DFT results

compound	space group	system	theory	calculated minimum vertical band gap [eV]
KBiZr2O6	Pmm2	at 2.5 GPa	HSE06@PBE	4.893